Calculated properties

Calculations on an extra O atom in amorphous Ta50N32O18 (in one cell, at the highest saddle of the easiest endless path, with nearby atoms Ta 1.94, Ta 2.01, Ta 2.10 Å away, without zero-point energy) with r²SCAN (remark: not checked against measurements; a most stable site has a host atom moved to another place, and a lower one may have been missed; exchange with the host's own atoms wasn't searched, and may be easier; for H in metallic glasses such barriers are mostly above the measured ones; a learned potential made the glass) yield an activation energy for diffusion Q_d of 2.59 eV. Calculations on an added nitrogen atom in amorphous TiN (averaged over supercells, no ZPE correction) with RPBE on rescaled r2SCAN geometries (remark: not checked against measurements; a most stable site has a host atom moved to another place, and a lower one may have been missed; exchange with the host's own atoms wasn't searched, and may be easier; for H in metallic glasses such barriers are mostly above the measured ones; a learned potential made the glass) yield an activation energy for diffusion Q_d of 3.27 eV. With r²SCAN, we obtain for an extra Cl atom in amorphous W2C (mean over cells, without zero-point energy) (remark: not checked against measurements; the glass itself settled at a saddle, which makes this unsure; a most stable site has a host atom moved to another place, and a lower one may have been missed; a site's energy may be too low, if the glass itself settled; for H in metallic glasses such barriers are mostly above the measured ones; a learned potential made the glass) an activation energy for diffusion Q_d of 3.89 eV. Calculations on an extra Cl atom in amorphous Ta4N5 (in one cell, at the highest saddle of the easiest endless path, with nearby atoms Ta 2.47, N 2.53, N 2.55, Ta 2.55, N 2.58, Ta 2.60, Ta 2.78, N 2.81, Ta 2.81, Ta 2.96 Å away, without zero-point energy) with PBEsol on rescaled r2SCAN geometries (remark: not checked against measurements; a most stable site has a host atom moved to another place, and a lower one may have been missed; an unconverged hop may be higher; for H in metallic glasses such barriers are mostly above the measured ones; a learned potential made the glass) yield an activation energy for diffusion Q_d of 3.69 eV. Calculations on an extra C atom in amorphous TaC (in one cell, at the highest saddle of the easiest endless path, with nearby atoms C 1.46, Ta 2.01, Ta 2.04, Ta 2.11 Å away, without zero-point energy) with PBEsol on rescaled r2SCAN geometries (remark: not checked against measurements; the glass itself settled at a site, which makes this unsure; a cell of the glass isn't fully settled; the settled glass's own saddles weren't calculated, which makes the barrier unsure; a most stable site has a host atom moved to another place, and a lower one may have been missed; the chain of hops may not join up in DFT; exchange with the host's own atoms wasn't searched, and may be easier; for H in metallic glasses such barriers are mostly above the measured ones; a learned potential made the glass) yield an activation energy for diffusion Q_d of 3.68 eV. Calculations on an added oxygen atom in amorphous Ti47N33O20 (single amorphous cell, rate-limiting saddle of the minimum-barrier percolation path, nearby Ti at 1.93, 2.00, 2.08 and 2.15 Å, without ZPE correction) with RPBE on rescaled r2SCAN geometries (remark: not checked against measurements; the glass itself settled at a site, which makes this unsure; a most stable site has a host atom moved to another place, and a lower one may have been missed; an unconverged hop may be higher; exchange with the host's own atoms wasn't searched, and may be easier; for H in metallic glasses such barriers are mostly above the measured ones; a learned potential made the glass) yield an activation energy for diffusion Q_d of 3.08 eV. Calculations on an added sulfur atom in amorphous W2N (in one cell, at the highest saddle of the easiest endless path, with nearby atoms W 2.28, W 2.28, W 2.32, W 2.36, N 2.40, N 2.58, W 2.86 Å away, without zero-point energy) with RPBE on rescaled r2SCAN geometries (remark: not checked against measurements; a most stable site has a host atom moved to another place, and a lower one may have been missed; an unconverged hop may be higher; for H in metallic glasses such barriers are mostly above the measured ones; a learned potential made the glass) yield an activation energy for diffusion Q_d of 3.11 eV. Calculations on an added oxygen atom in amorphous W39Si23N38 (in one cell, at the highest saddle of the easiest endless path, with nearby atoms Si 1.70, Si 1.76, Si 1.83, W 2.42 Å away, without zero-point energy) with PBEsol on rescaled r2SCAN geometries (remark: not checked against measurements; a site's energy may be too low, if the glass itself settled; a cell of the glass isn't fully settled; the settled glass's own saddles weren't calculated, which makes the barrier unsure; a most stable site has a host atom moved to another place, and a lower one may have been missed; a lower path may have been missed; for H in metallic glasses such barriers are mostly above the measured ones; a learned potential made the glass) yield an activation energy for diffusion Q_d of 3.33 eV.